Simulation summary

compound; space group; case; method; remark; result; measured
orthorhombic ZnCuSb; Cmcm; in the CuZnBi lattice; HISS+SOC; -; DOS near E_F (about ±0.2 eV) 0.248 states/eV per atom; -
Fe2Co; I4/mmm; at 12 GPa; MEAM (force field); -; wavenumber of the lowest-lying optical phonon at the Brillouin zone centre (negative if imaginary) 279.7 cm-1; -
MgBeHg2S4; I-42m; -; PBEsol; without LO-TO splitting; highest-frequency Γ mode without LO–TO splitting 500 cm-1; -
cubic krypton; Pm-3n; under an applied pressure of 6 GPa; HSE06+BSE; -; refractive index at λ = 589 nm from the Bethe–Salpeter equation 1.711; Kr (solid, Fm-3m) at ambient pressure: refractive index = 1.367 (at 589 nm, 67 K)